Compound	Space group	Case	Functional	Remark	Result	experiment
monoclinic As1 In2 P1	Pm, #6	silicon replacing indium (SiIn) (site 6 of 6), 1 of 12 replaced	PBEsol	-	lattice constant a 7.283 Å; lattice constant b 4.223 Å; lattice constant c 10.28 Å; mean distance from the doped site to its 4 nearest neighbours 2.369 Å; change in volume per atom -1.644 %	-
tetragonal N2 Nb1 Ti1	P4/mmm, #123	-	MS2	-	density of states within about 0.4 eV of the Fermi level 0.436 states/eV per atom	-
cubic Ge1 Pt1 Zr1(110)	F-43m, #216	8.7 Å slab	r2SCAN	-	ionization energy 4.00 eV	-
rhombohedral Pd1 Pt1 S1 Te1	R3m, #160	-	optB88-vdW	-	volume 21.0 Å³ per atom	-
Li2TaNbO6	R3	W substituting for Ta, 1 in 4	PBE	doubtful: it includes the strain energy of another functional's geometry	substitution energy 3.15 eV	-
rhombohedral Al1 As1 In1 P1(11-20)	R3m, #160	4.1 Å slab	LDA	-	surface energy 0.70 J/m²	-
corundum-type In2O3(0001)	-	7.4 Å slab	PBE0@PBE	-	calculated band gap 3.56 eV	bulk In2O3 (corundum (α), R-3c): optical gap = 3.7 eV
rhombohedral Ga1 In3 O6	R3, #146	-	SevenNet-l3i5 (machine-learned potential)	-	volume 12.4 Å³ per atom	-
Cu3Au-type MnNi3	-	-	PBE	doubtful	density of states within about 0.2 eV of the Fermi level 1.008 states/eV per atom; mean Fermi velocity 2.389 10⁵ m/s	-
orthorhombic Hf1 O4 Si1	Cmmm, #65	neutral oxygen-site vacancy (VO) (next to 1 Hf and 2 Si), supercell size: 24 atoms, reference: pure elements	MACE-MPA-0 (machine-learned potential)	-	formation energy 5.56 eV	-
Ge1 Sb2 Se1 Te3	-	isolated sheet	PBE	doubtful	electron affinity 3.75 eV	-
rhombohedral Hg1 Mg2 Te4 Zn1	R3m, #160	-	RPBE	-	electron effective mass 0.10 electron masses	-